Calculated properties

- aqueous conversion of [LaCl(OH)(H2O)7]⁺ (capped square antiprismatic, singlet) to [LaCl(OH)(H2O)5]⁺ (pentagonal bipyramidal, singlet), water in the balanced reaction taken as liquid: r²SCAN-D4/SMD//B3LYP-D4 with no outer waters (remark: not checked against measurements) standard free energy change ΔG° at 25 °C -4.5 kJ/mol
- aqueous conversion of [VO(H3SiO4)(OH)(H2O)3]⁺ (distorted octahedral, singlet, ligand bound by 1 O, protonated at O ×3) to [VO(H3SiO4)(OH)(H2O)2]⁺ (square pyramidal, singlet, ligand bound by 1 O, protonated at O ×3), balanced by liquid water; ligand, in any protonation state: silicate: ωB97M-V/SMD//B3LYP-D4 with no outer waters (remark: not checked against measurements) standard free energy change ΔG° at 25 °C 13.4 kJ/mol
- the aqueous conversion of [Zn(CH3S)(H2O)4]⁺ (trigonal bipyramidal, singlet, ligand bound by 1 thiol S) to [Zn(CH3S)(H2O)5]⁺ (octahedral, singlet, ligand bound by 1 thiol S), balanced by liquid water; ligand, in any protonation state: methanethiolate: ωB97M-V/SMD//B3LYP-D4 with 12 explicit outer waters and a learned potential's vibrations (remark: not checked against measurements; unsure by about 10 kJ/mol) standard free energy change ΔG° at 25 °C 11.0 kJ/mol
- aqueous conversion of [Ge(C3H3O4)(OH)3(H2O)] (trigonal bipyramidal, singlet, ligand bound by 1 carboxyl O, protonated at carboxyl O) to [Ge(C3H2O4)(OH)2(H2O)] (trigonal bipyramidal, singlet, ligand bound by 2 carboxyl O), balanced by liquid water; ligand, in any protonation state: malonate: ωB97M-V/SMD//B3LYP-D4 with 12 explicit outer waters and a learned potential's vibrations (remark: not checked against measurements; unsure by about 10 kJ/mol) standard free energy change ΔG° at 25 °C 15.0 kJ/mol
- the aqueous conversion of [TiOCl2(H2O)3] (distorted octahedral, singlet) to [TiCl2(OH)2(H2O)2] (octahedral, singlet), balanced by liquid water: r²SCAN-D4/SMD//B3LYP-D4 with no outer waters (remark: not checked against measurements; a structure keeps a stray imaginary mode) standard free energy change ΔG° at 25 °C -11.1 kJ/mol
- aqueous conversion of [CeO(H2O)6]²⁺ (pentagonal bipyramidal, singlet) to [CeO(H2O)5]²⁺ (octahedral, singlet), water in the balanced reaction taken as liquid: r²SCAN-D4/SMD//B3LYP-D4 with no outer waters (remark: not checked against measurements) standard free energy change ΔG° at 25 °C 11.4 kJ/mol
- the aqueous conversion of [NiCl3(OH)(H2O)]²⁻ (distorted trigonal bipyramidal, triplet) to [NiCl3(OH)]²⁻ (tetrahedral, triplet), balanced by liquid water: LC-ωPBE-D3(BJ)/SMD//B3LYP-D4 with no outer waters (remark: not checked against measurements; a species may have a lower form) standard free energy change ΔG° at 25 °C -19.9 kJ/mol
- aqueous conversion of [ZrF4(H2O)4] (dodecahedral, singlet) to [ZrF4(H2O)2] (octahedral, singlet), water in the balanced reaction taken as liquid: r²SCAN-D4/SMD//B3LYP-D4 with no outer waters (remark: not checked against measurements) standard free energy change ΔG° at 25 °C -21.9 kJ/mol
- the aqueous conversion of [HfF2(H2O)6]²⁺ (dodecahedral, singlet) to [HfF2(H2O)5]²⁺ (capped trigonal prismatic, singlet), balanced by liquid water: r²SCAN-D4/SMD//B3LYP-D4 with no outer waters (remark: not checked against measurements) standard free energy change ΔG° at 25 °C 6.5 kJ/mol
- aqueous conversion of [In(HO2)2(H2O)5]⁺ (capped octahedral, singlet, ligand bound by 2 O, protonated at O ×2) to [In(HO2)2(H2O)4]⁺ (octahedral, singlet, ligand bound by 2 O, protonated at O ×2), balanced by liquid water; ligand, in any protonation state: peroxide: ωB97M-V/SMD//B3LYP-D4 with no outer waters (remark: not checked against measurements) standard free energy change ΔG° at 25 °C -17.5 kJ/mol
- aqueous conversion of [TiO(C2F3O2)(OH)(H2O)3] (distorted octahedral, singlet, ligand bound by 1 carboxyl O) to [TiO(C2F3O2)(OH)(H2O)2] (square pyramidal, singlet, ligand bound by 1 carboxyl O), balanced by liquid water; ligand, in any protonation state: trifluoroacetate: r²SCAN-D4/SMD//B3LYP-D4 with no outer waters (remark: not checked against measurements) standard free energy change ΔG° at 25 °C 4.6 kJ/mol
- aqueous conversion of [Hf(HO2)(OH)3(H2O)2] (distorted pentagonal bipyramidal, singlet, ligand bound by 1 O and 1 OH, protonated at coordinated O) to [Hf(HO2)(OH)3(H2O)] (octahedral, singlet, ligand bound by 1 O and 1 OH, protonated at coordinated O), balanced by liquid water; ligand, in any protonation state: peroxide: PBE0-D3(BJ)/SMD//B3LYP-D4 with no outer waters (remark: not checked against measurements) standard free energy change ΔG° at 25 °C -5.4 kJ/mol
- the aqueous conversion of [Co(NH3)2(H2O)4]²⁺ (octahedral, quartet) to [Co(NH3)2(H2O)2]²⁺ (tetrahedral, quartet), balanced by liquid water: ωB97M-V/SMD//B3LYP-D4 with no outer waters (remark: not checked against measurements) standard free energy change ΔG° at 25 °C 20.9 kJ/mol
- the aqueous conversion of [Zr(SO3)(OH)2(H2O)4] (dodecahedral, singlet, ligand bound by 2 O) to [Zr(SO3)(OH)2(H2O)3] (pentagonal bipyramidal, singlet, ligand bound by 2 O), balanced by liquid water; ligand, in any protonation state: sulfite: ωB97M-V/SMD//B3LYP-D4 with no outer waters (remark: not checked against measurements) standard free energy change ΔG° at 25 °C -21.7 kJ/mol
- aqueous conversion of [Co(SO4)(H2O)5]⁺ (octahedral, singlet, ligand bound by 1 sulfuryl O) to [Co(HSO4)(OH)(H2O)4]⁺ (octahedral, quintet, ligand bound by 1 sulfuryl O, protonated at sulfuryl O), balanced by liquid water; ligand, in any protonation state: sulfate: LC-ωPBE-D3(BJ)/SMD//B3LYP-D4 with no outer waters (remark: not checked against measurements) standard free energy change ΔG° at 25 °C 37.7 kJ/mol
- aqueous conversion of [Co(C3H5NO2S)(H2O)3] (octahedral, quartet, ligand bound by 1 amine N, 1 carboxyl O and 1 thiol S) to [Co(C3H5NO2S)(H2O)2] (trigonal bipyramidal, quartet, ligand bound by 1 amine N, 1 carboxyl O and 1 thiol S), balanced by liquid water; ligand, in any protonation state: L-cysteinate: PBE0-D3(BJ)/SMD//B3LYP-D4 with no outer waters (remark: not checked against measurements) standard free energy change ΔG° at 25 °C -0.6 kJ/mol